amorphous In-Zn mixed oxide with a molar In-to-Zn ratio of 2:1, O atom (neighbours Zn at 2.03 Å (which has 4 O), In at 2.14 Å (5 O), In at 2.25 Å (6 O), In at 2.29 Å (6 O); 2.67 Å from the defect) at an O vacancy (charge 0; the missing O was bonded to 3 In and 1 Zn; nearest metals In at 1.7 Å, In at 2.2 Å, Zn at 2.3 Å, In at 2.7 Å and Zn at 3.4 Å), 1 eV line broadening, absolute energy scale set by the measured peak of ZnO by LAK with a full core hole on r2SCAN geometries (remark: not checked against measurements; a learned potential made the glass; it may ionize in a larger cell) => O K-edge absorption cross section at the 1st of 2 peaks 0.97 Mb, O K-edge XAS peak cross-section (peak 2 of 2) 0.69 Mb
amorphous In-Ga mixed oxide with a molar In-to-Ga ratio of 2:1, O atom (neighbours Ga at 1.91 Å (which has 6 O), In at 2.06 Å (5 O), In at 2.12 Å (6 O)), melt-quench model no. 5, without defects, 1 eV smearing, energy calibration from the experimental ZnO peak position by r2SCAN with half a core hole (remark: not checked against measurements; a learned potential made the glass) => O K-edge absorption cross section at the 1st of 4 peaks 0.69 Mb, O K-edge XAS peak cross-section (peak 2 of 4) 0.85 Mb, O K-edge XANES peak cross-section (peak 3 of 4) 0.96 Mb, oxygen K-edge X-ray absorption cross section at peak 4 of 4 0.87 Mb
low-density amorphous structure of InGaZnO4 at 5.53 grams per cubic centimetre, O atom (neighbours Zn at 1.98 Å (which has 4 O), In at 2.15 Å (6 O), In at 2.40 Å (6 O), In at 2.40 Å (5 O)), melt-quench model no. 6, without defects, 1 eV smearing, energy calibration from the experimental ZnO peak position by LAK with a full core hole on r2SCAN geometries (remark: not checked against measurements; a learned potential made the glass) => O K-edge absorption cross section at the 1st of 3 peaks 0.98 Mb, O K-edge XAS peak cross-section (peak 2 of 3) 0.78 Mb, O K-edge XANES peak cross-section (peak 3 of 3) 0.46 Mb
amorphous In-Ga-Zn oxide (In:Ga:Zn = 2:1:1), O atom (neighbours Zn at 1.95 Å (which has 4 O), Zn at 1.97 Å (4 O), In at 2.13 Å (6 O), In at 2.21 Å (6 O)), defect-free, quenched sample 5, 1 eV broadening, energy scale calibrated to ZnO's measured peak by r2SCAN with a full core hole (remark: not checked against measurements; a learned potential made the glass) => O K-edge absorption cross section at the 1st of 2 peaks 1.10 Mb, O K-edge XAS peak cross-section (peak 2 of 2) 0.92 Mb